Simulation summary

Task: estimate the HSE06 result for PoO(TeO$_{3}$) (Pnma).
Answer: calculated minimum vertical gap between the valence and conduction bands 3.94 eV

Task: estimate the HSE06 result for Li7AlNb2O10 (P-1).
Answer: calculated minimum vertical gap between the valence and conduction bands 5.76 eV and calculated electronic band gap E$_{g}$ with SOC included 5.60 eV

Q: What does r²SCANh give for TiB$_{4}$O$_{2}$N$_{4}$ (P-1)?
A: The calculated minimum vertical gap between the valence and conduction bands is 1.83 eV, the ρ$_{calc}$ is 2.61 g/cm3 and the energy relative to the most stable decomposition products is 39 meV atom⁻¹.

Task: estimate the HSE06 result for ScIrO$_{4}$ (P2$_{1}$/c).
Answer: calculated minimum vertical gap between the valence and conduction bands 1.34 eV